| formula | symmetry | theory | result |
|---|---|---|---|
| V3Cr2Ru | P4/mmm, tetragonal | r2SCAN | magnetisation 0.088 T; spin polarisation at Fermi level -52 % |
| Li2MnNpO6 | R3, rhombohedral | r2SCAN | magnetisation 0.45 T |
| K3Pd2O4 | Cmcm | r2SCAN | magnetisation 0.073 T; spin polarisation at Fermi level -100 % |
| Eu2OI2 | Ibam, orthorhombic | r2SCAN+rVV10 | magnetisation 1.10 T; spin polarisation at Fermi level 100 % |
| CrVS4 | P-6m2, hexagonal | r2SCAN+rVV10 | magnetisation 0.11 T |
| Pu2SbTe | P4/mmm | r2SCAN+rVV10 | magnetisation 1.02 T; spin polarisation at Fermi level 96 % |
| Ti4CuZn5 | P4/mmm, tetragonal | r2SCAN | magnetisation 0.007 T; spin polarisation at Fermi level 3 % |
| Rb2Pt3PuO12 | R-3m, rhombohedral | r2SCAN | magnetisation 0.17 T; spin polarisation at Fermi level -88 % |
| La5Mg4In | P4/mmm | r2SCAN | magnetisation 0.00 T; spin polarisation at Fermi level 3 % |
| KCr2ThO8 | C2, monoclinic | r2SCAN+U | magnetisation 0.053 T; spin polarisation at Fermi level 100 % |
| Co5Al3 | Cmmm, orthorhombic | r2SCAN | magnetisation 0.76 T; spin polarisation at Fermi level 83 % |
| Rb3Ce2YS6 | C2/m, monoclinic | r2SCAN+rVV10 | magnetisation 0.068 T |